Calculated properties

Crystal	Space group	Case	Method	Remark	Result
YCuSTe(010) surface	P2_1/c	3.7 Å film	HISS+SOC	doubtful: it includes the strain energy of another functional's geometry	surface energy 0.61 J/m2
InAl4P4As	Imm2	neutral P vacancy (site 2 of 4), 30-atom cell	HSE	doubtful	calculated gap between filled and empty levels 0.000 eV; net spin moment of the cell 0.500 μB; largest spin moment on one atom 0.026 μB